{"compound": "monoclinic Cu2SiS3", "system": "(001)-plane biaxial strain: +1.5%", "method": "HSE12", "me* [m_0]": 0.27}
{"compound": "In4Ga2P5As", "space_group": "P3m1", "method": "DFT (r2SCAN)", "me* [m_0]": 0.08}
{"compound": "NaAs3O4I2", "space_group": "Amm2", "system": "at 8 GPa", "method": "TASK", "me* [m_0]": 0.38}
{"compound": "CdTa2O6", "space_group": "C2/m", "method": "DFT (PBEsol)", "me* [m_0]": 0.89}
{"compound": "K4Mg2SnSi", "space_group": "Amm2", "method": "hybrid DFT (HSE06)", "me* [m_0]": 0.14}
{"compound": "P4 Sn3", "space_group": "P-43m, No. 215", "method": "DFT (PBEsol)", "me* [m_0]": 0.28}
{"compound": "Ga1 N3 Sc2", "space_group": "Amm2, No. 38", "system": "cell parameters taken from GaAl2N3", "method": "DFT (PBEsol)", "me* [m_0]": 0.52}
{"compound": "Cs2MgClI3", "space_group": "Immm", "method": "DFT (r2SCAN)", "me* [m_0]": 0.44}
{"compound": "Al1 As4 Ga5 P2", "space_group": "Pmm2, No. 25", "method": "LDA+SOC", "me* [m_0]": 0.06}
{"compound": "Ag1 Al1 Ge1 S4", "space_group": "I-4, No. 82", "system": "+2% [001] uniaxial strain, lateral dimensions fixed", "method": "hybrid DFT (HSE06)", "remark": "doubtful", "me* [m_0]": 0.38}
{"compound": "Se1 Sn1 Te1 Zn1", "space_group": "P63mc, No. 186", "method": "r2SCAN+rVV10", "me* [m_0]": 0.47}
{"compound": "K2CdCl4", "space_group": "C2/m", "method": "LMBJ", "me* [m_0]": 0.71}
{"compound": "Ag2 S2 Se1 Si1", "space_group": "Imm2, No. 44", "method": "DFT (PBEsol)", "me* [m_0]": 0.12}
{"compound": "InSnCrCl6", "space_group": "P3", "system": "+4.5% shear strain between [1-100] and [11-20]", "method": "hybrid DFT (HSE06)", "remark": "doubtful", "me* [m_0]": 1.47}
{"compound": "anticotunnite Li2O", "system": "uniaxial [001] strain of +0.75%", "method": "hybrid DFT (HSE06)", "remark": "doubtful: the differences between the cells may be largely numerical noise or rounding", "me* [m_0]": 0.77}
{"compound": "Al1 As2 Ga1", "space_group": "P-4m2, No. 115", "system": "shear strain of +5.4% between the [100] and [001] directions", "method": "DFT (PBEsol)", "me* [m_0]": 0.07}